1. Ra3Sr3S2O4 (P-1, no. 2): SCAN+rVV10 formation enthalpy -2.57 eV per atom
2. IrPt5Ni3 (P31m): HSE06 formation enthalpy -0.30 eV per atom
3. In7As6Sb (R3m, no. 160): LDA (remark: doubtful: it includes the strain energy of another functional's geometry) formation enthalpy -0.18 eV per atom
4. Sr2Zn2O2SeTe (P3m1, no. 156): WC (remark: doubtful: it includes the strain energy of another functional's geometry) formation enthalpy -1.74 eV per atom